First-principles data

Calculations on PdAsTe (space group P213) with r²SCAN yield a wavelength of the dip in R(λ) of 540 nm and a R at the reflectance dip of 49 %.